Calculated properties

With r2SCAN+rVV10, we obtain for polar orthorhombic (Pca21) HfO2 (clamped to the polar phase's (011) plane at -3% biaxial strain, in its own lowest orientation) an ECN(Hf) of 6.8, a mean bond distance of Hf to its bonded neighbours of 2.111 Å, an ECN(O) of 3.4 and a mean bond distance of O to its bonded neighbours of 2.110 Å.